Calculated properties

Q: What does DFT-PBE give for an atomically thin sheet of ordered Sn0.5Ge0.5Se0.25S1.75 (remark: doubtful: it includes the strain energy of another functional's geometry)?
A: The alloy formation energy referenced to the corresponding SnGeSe4 and SnGeS4 sheets is 0.753 meV atom⁻¹.